Compound & Space group & System & Theory & Remark & Result \\
\hline
o-HfO2 & No. 29 & Ti atom occupying a Hf lattice site, charge -1, spin 1/2, about C1 symmetry, nucleus: O with 1 Ti at 2.03 Å and 2 Hf at 2.10 Å, 2.03 Å from the atom with the most spin & r2SCAN on HSE06 geometries & the electron may be partly the host's own & quadrupole coupling eQVzz/h of ¹⁷O 1.79 MHz; net spin on the atom (in its Voronoi cell) 0.010 electrons \\
alpha-Al2O3 & R-3c & vanadium (V, which isn't a vacancy) on Al's site, charge -1, spin 3/2, about C3 symmetry, nucleus: O with 3 Al at 1.80 to 1.92 Å and 1 V at 2.03 Å, 2.03 Å from the atom with the most spin, mean of 3 alike & r2SCAN on HSE06 geometries & - & quadrupole coupling eQVzz/h of ¹⁷O 2.05 MHz; net spin on the atom (in its Voronoi cell) 0.059 electrons \\
monoclinic ZrO2 & P21/c & Pt on Zr's site, charge +1, spin 1/2, about C1 symmetry, nucleus: O with 3 Zr at 2.03 to 2.18 Å, 3.01 Å from the atom with the most spin & r2SCAN on HSE06 geometries & - & quadrupole coupling eQVzz/h of ¹⁷O -0.88 MHz; net spin on the atom (in its Voronoi cell) 0.018 electrons \\
beta-Ga2O3 & C2/m & W on Ga's site, charge +1, spin 1, on the Ga site with 6 O at a mean 2.00 Å, about C1 symmetry, nucleus: O with 2 Ga at 1.84 to 1.95 Å and 1 W at 2.04 Å, 2.04 Å from the atom with the most spin & r2SCAN on HSE06 geometries & - & quadrupole coupling eQVzz/h of ¹⁷O 4.68 MHz; net spin on the atom (in its Voronoi cell) 0.106 electrons \\
HfZrO4 & Pc & Ag on Hf's site, polar orthorhombic phase, Hf and Zr in alternate (001) planes, charge +1, spin 1, about C1 symmetry, nucleus: O with 2 Hf at 2.09 to 2.13 Å, 1 O at 2.19 Å and 1 Zr at 2.20 Å, 6.3 Å from the atom with the most spin & r2SCAN on HSE06 geometries & a lower, rearranged state exists & quadrupole coupling eQVzz/h of ¹⁷O -4.61 MHz; net spin on the atom (in its Voronoi cell) 0.346 electrons \\
cubic Y2O3 & No. 206 & Ca atom occupying an Y lattice site, charge 0, spin 1/2, on the Y site with 6 O at a mean 2.28 Å, about C1 symmetry, nucleus: O with 4 Y at 2.25 to 2.33 Å, 2.84 Å from the atom with the most spin & r2SCAN on HSE06 geometries & a lower, rearranged state exists; the sign means little, as η is near 1 & quadrupole coupling eQVzz/h of ¹⁷O 1.05 MHz \\
alpha-quartz SiO2 & - & complex of a N atom occupying an O lattice site and a Zr atom occupying a Si lattice site, charge +2, spin 1/2, about C1 symmetry, nucleus: O with 1 N at 1.32 Å, 1 Si at 1.74 Å and 1 Zr at 2.89 Å, 1.32 Å from the atom with the most spin & r2SCAN on HSE06 geometries & - & quadrupole coupling eQVzz/h of ¹⁷O -12.8 MHz; net spin on the atom (in its Voronoi cell) 0.280 electrons \\
MgO & Fm-3m & Ti on Mg's site next to a vacancy of Mg, charge -2, spin 1, about C2v symmetry, nucleus: O with 6 Mg at 2.07 to 2.18 Å, 4.7 Å from the atom with the most spin, mean of 4 alike & r2SCAN on HSE06 geometries & - & quadrupole coupling eQVzz/h of ¹⁷O 0.26 MHz; net spin on the atom (in its Voronoi cell) 0.001 electrons \\